Meep, on r²SCAN predicts that Ag3Sr4Zn (Pmm2) has a contrast of the mask's dense lines of 96.1 % and a mask's difference in best focus between two pitches of 12.8 nm. Meep, on r²SCAN gives CoPd3Sc4 (Im-3m) a contrast of the mask's dense lines of 92.9 % and a mask's difference in best focus between two pitches of 10.3 nm. Meep, on r²SCAN gives Co6Fe5Mn (Immm) a contrast of the mask's dense lines of 94.5 % and a mask's difference in best focus between two pitches of 12.6 nm. Meep, on r²SCAN predicts that B2GdIr3 (P6/mmm) has a contrast of the mask's dense lines of 97.8 % and a mask's difference in best focus between two pitches of 5.5 nm. Meep, on r²SCAN+rVV10 predicts that CuGe2As3 (Cc) has a contrast of the mask's dense lines of 92.5 % and a mask's difference in best focus between two pitches of 10.3 nm. Meep, on r²SCAN gives Pr2Ni3Rh (R-3m) a contrast of the mask's dense lines of 92.6 % and a mask's difference in best focus between two pitches of 14.0 nm. Meep, on r²SCAN gives Co2MnNa2 (Immm) a contrast of the mask's dense lines of 95.3 % and a mask's difference in best focus between two pitches of 19.0 nm. Meep, on r²SCAN gives La2Ni3Rh (R-3m) a contrast of the mask's dense lines of 92.3 % and a mask's difference in best focus between two pitches of 14.8 nm.